First-principles data

According to DFT-HSE06, InGaNSb (Pm) (on the lattice of InGaNAs) has a theoretical band-gap energy of 0.00 eV.
At the SCAN level, MoS3 (P63) shows a theoretical band-gap energy of 0.57 eV.
At the r²SCANh level, MgCdSeTe (R3m) (at 2 GPa) shows a theoretical band-gap energy of 2.09 eV.
At the DFT-HSE06 level, Mg3ZnO4 (P4/nmm) (-1.5% biaxial strain in the (001) plane) shows a theoretical band-gap energy of 4.46 eV.
At the rVV10 level, BeMgSn2Sb4 (I-42m) shows a theoretical band-gap energy of 0.00 eV.
At the r²SCAN0 level, Ga3P2As (P3m1) shows a theoretical band-gap energy of 2.96 eV.
According to BLYP, TiIrZnAl (F-43m) (remark: doubtful: the gap is so narrow that the bands may be crossed or inverted) has a theoretical band-gap energy of 0.14 eV.
According to PBEsol+DMFT, VAlC2 (P3m1) has a theoretical band-gap energy of 0.00 eV.
According to GW (G0W0@r²SCAN), HfPt2Se5Te (Cm) has a theoretical band-gap energy of 1.23 eV.
According to MGGAC, Ga2 Se2 Te1 (#166) (under biaxial strain of -0.5% in the (0001) plane) has a theoretical band-gap energy of 0.00 eV.
At the DFT-r2SCAN level, Li1 Rb1 Te1 (#216) shows a theoretical band-gap energy of 2.59 eV.
According to DFT-HSE06, Hf5Ag (P4/mmm) has a theoretical band-gap energy of 0.00 eV.
According to PBEsol+DMFT, Ga1 Ge3 Ti2 (#38) has a theoretical band-gap energy of 0.00 eV.
At the B3LYP level, Al1 Ga1 Pb1 S4 (#125) shows a theoretical band-gap energy of 2.98 eV.
According to v2-sregTM, Au2CdSiSe2STe (Cm) has a theoretical band-gap energy of 0.52 eV.
At the r²SCAN+SOC level, Br4 In2 Se1 (#139) shows a theoretical band-gap energy of 1.09 eV.